Calculated properties

When a (001) film of PtCu4 (about 13 Å thick ({110} on the underlying cubic axes), with Ni for the outermost Cu) is calculated with WC, the density of states within about 0.2 eV of the Fermi level is 1.038 states/eV per atom, the spin polarisation near the Fermi level is -57.31 % and the largest spin moment on one atom is 0.628 μB.
We ran r2SCAN+D3(BJ) on rhombohedral bismuth (R-3m, No. 166) (remark: doubtful) and found that its density of states within about 0.2 eV of the Fermi level is 0.026 states/eV per atom.
We ran PBEsol on Ru2IrNi2Al5(110) surface (P4mm, No. 99) (8.4 Å film) and found that its density of states within about 0.2 eV of the Fermi level is 0.616 states/eV per atom.
When dhcp silver(0001) surface (4.7 Å film) is calculated with LDA (remark: doubtful: the k-mesh, or the interpolation on it, may be too coarse), the density of states within about 0.2 eV of the Fermi level is 0.302 states/eV per atom.
We ran PBE+D3(BJ) on the (11-20) surface of AgAl (R-3m) (8.8 Å film) and found that its density of states within about 0.2 eV of the Fermi level is 0.400 states/eV per atom.
When Cu3Sn(0001) surface (P6_3/mmc, No. 194) (4.2 Å film) is calculated with PBEsol, the density of states within about 0.2 eV of the Fermi level is 0.481 states/eV per atom.
We ran PBEsol on Sc2CN(110) surface (P4/mmm, No. 123) (9.2 Å film) and found that its density of states within about 0.2 eV of the Fermi level is 0.503 states/eV per atom.
When Cu3Au-type MnZn3(111) surface (6.6 Å film) is calculated with PBEsol (remark: not the ground state), the density of states within about 0.2 eV of the Fermi level is 0.570 states/eV per atom and the largest spin moment on one atom is 3.612 μB.